DFT results

Task: estimate the PBEsol result for Si: silicon with 1 As added and 2 Si removed, structure 6dce01.
Answer: ΔE vs. initial structure -0.69 eV